First-principles data

crystal & symmetry & system & theory & remark & result \\
\hline
orthorhombic BaZnAgSnGe & Imm2 & - & DFT-HSE06 & without LO-TO splitting & highest Γ-point phonon frequency 184 cm⁻¹ \\
monoclinic BaGeAs2O8 & C2/m & -2% biaxial strain in the (001) plane & DFT-r2SCAN & - & strain component in the direction normal to (001) 1.120 % \\